DFT results

Q: What does HSE06 hybrid DFT give for C26H30N2NiO4P2S4 (space group P-1, no. 2)?
A: The theoretical direct gap Eg^dir is 3.45 eV.

Task: estimate the r2SCAN+rVV10 result for IrBa2NSe (space group P4/mmm, no. 123).
Answer: shortest Ir–N distance 1.88 Å, shortest Ba–N distance 2.87 Å and shortest Ba–Se distance 3.44 Å